Crystal; Space group; System; Method; Remark; Highest zone-center phonon [cm⁻¹]
InSn; P4/mmm; +1% uniaxial strain along [100]; SevenNet-0 (machine-learned potential); without LO-TO splitting; 48